compound  symmetry  system  method  remark  surface energy [J/m²]  experiment
(11-20)-oriented trigonal ZrLi2F6 surface  -  7.5 Å thick film  PBEsol  -  0.86  -
(001)-oriented monoclinic ZrO2 surface  C2/m  13.0 Å thick film  rigid-ion Morse (force field)  -  2.68  ZrO2 (monoclinic, P21/c): mean surface energy = 1.9 J/m² (surface enthalpy, derived from calorimetric data)
(100)-oriented orthorhombic ordered Mg0.75Zn0.25Ga surface  Immm  6.0 Å thick film  HSE06  doubtful: it includes the strain energy of another functional's geometry  0.62  -
(100)-oriented orthorhombic CuRbO2 surface  Cmcm  9.7 Å thick film  LDA  doubtful: it includes the strain energy of another functional's geometry  0.30  -
(10-10)-oriented hexagonal AlNiPdHf surface  P63mc  10.8 Å thick film  HSE06  doubtful: it includes the strain energy of another functional's geometry  2.33  -
La3Rh2CuIn3  P-62m  (10-10) surface, 19.5 Å film  PBEsol  -  1.13  -
MgCuP  P-62m  (10-10) surface, 10.9 Å film  HSE06  doubtful: it includes the strain energy of another functional's geometry  1.08  -
(0001)-oriented hexagonal Cu3Mg3Ca surface  P63/m  6.3 Å thick film  r2SCAN  -  1.00  -
(001)-oriented orthorhombic FeTlBr3 surface  Pnma  7.5 Å thick film  optPBE-vdW  doubtful: it includes the strain energy of another functional's geometry  0.23  -
Zr2PdGa  P4/mmm  (110) surface, 4.3 Å film  r²SCAN+SOC  -  1.57  -
LiCdBO3  P-1  (001) surface, 5.5 Å film  PBEsol  -  0.31  -
(110)-oriented monoclinic Ti8N3O2 surface  C2/m  15.1 Å thick film  PBEsol  -  2.23  -